Compound	Symmetry	Case	Method	Result
AlB2-type yttrium disilicide	-	Cu incorporated on the Si sublattice, on 1 of 16 sublattice sites	r2SCAN+D3(BJ)	electronic density of states near the Fermi level (within about 0.4 eV) 0.443 states/eV per atom
TaAu5	#123	(110) surface, film thickness 6.2 Å	PBEsol	E_vac − EF 4.87 eV